DFT results

- an O vacancy with added N near the interface of monoclinic HfO2(001) on amorphous SiO2, 0.6 Å into the amorphous SiO2 from interface 1: HISS (remark: one site in one model; a metastable level in HSE06; the same calculation in HSE06 missed its lab check) defect level (0/-1) measured from the valence band edge of monoclinic HfO2 3.02 eV